## WZnAl₂ [I-4m2], biaxial ε_∥ = -2%, (001) plane
r²SCAN results
strain normal to the (001) plane: 0.935 %

## CaZrHf₂O₇ [C2], biaxial ε_∥ = +2%, (001) plane
HSE results
strain normal to the (001) plane: -1.944 %

## HfPd₆Zn [P4/mmm], biaxial ε_∥ = -0.75%, (001) plane
r²SCAN results
strain normal to the (001) plane: 1.128 %

## CdSiN₂ [I-42d], biaxial ε_∥ = +1.2%, (001) plane
r²SCAN results
strain normal to the (001) plane: -1.661 %

## Cu₂ZnHfS₄ [I-42m], biaxial ε_∥ = +0.8%, (001) plane
r²SCAN results
strain normal to the (001) plane: -1.120 %

## Ag₂HgGeTe₄ [I-4], biaxial ε_∥ = +0.75%, (001) plane
r²SCAN results
strain normal to the (001) plane: -1.066 %

## RbCsMgBrCl₃ [I4mm], biaxial ε_∥ = +1%, (001) plane
HSE results
strain normal to the (001) plane: -0.731 %

## NbRh₂Hg [I4/mmm], biaxial ε_∥ = -1%, (001) plane
r²SCAN results
strain normal to the (001) plane: 1.246 %